TiTcO4 (P-42_1m, no. 113)
functional: r2SCAN
ρ: 5.40 g/cm3
ΔE vs. competing phases: 8 meV/atom
E_coh: 6.21 eV atom⁻¹

Gd5Cu10Ge3Si7 (I4mm, no. 107)
functional: r²SCAN+rVV10
ρ: 7.66 g/cm3
ΔE vs. competing phases: 0 meV/atom
E_coh: 4.96 eV atom⁻¹
Fermi-level density of states: 0.25 per eV per atom

TlRa2PaO6 (P63mc)
functional: r2SCAN
ρ: 8.87 g/cm3
ΔE vs. competing phases: 114 meV/atom
E_coh: 5.54 eV atom⁻¹

LaMgAl (Imma, no. 74)
functional: r2SCAN
K0: 52 GPa

CdS2O7 (P-1, no. 2)
functional: r2SCAN
average volume per atom: 16.1 Å³/atom

RaAgF6 (P-1), species: F2
functional: r2SCAN
decomposition energy per F2 released: 1.07 eV per molecule
first-stage gravimetric F2 release capacity: 4.2 %

FeO(OH) (P2_12_12_1, no. 19)
functional: r²SCAN+U
calculated VBM–CBM gap: 3.44 eV

W2RhB2 (Cmmm, no. 65)
functional: r2SCAN
average volume per atom: 11.2 Å³/atom

Sc2TaPt5 (P4/mmm, no. 123)
functional: PBE
ρ: 15.59 g/cm3
E_coh: 6.43 eV atom⁻¹
Fermi-level density of states: 0.49 per eV per atom

Cs3Mn2O6 (R3m, no. 160)
functional: r²SCAN+U
average volume per atom: 20.1 Å³/atom

Tm2Ir3Al (R-3m, no. 166)
functional: r2SCAN
ρ: 15.04 g/cm3
ΔE vs. competing phases: 12 meV/atom
Fermi-level density of states: 0.47 per eV per atom

SrAg4Sb2 (R-3m, no. 166)
functional: PBE
ρ: 7.56 g/cm3
ΔE vs. competing phases: 12 meV/atom
E_coh: 2.76 eV atom⁻¹
Fermi-level density of states: 0.142 per eV per atom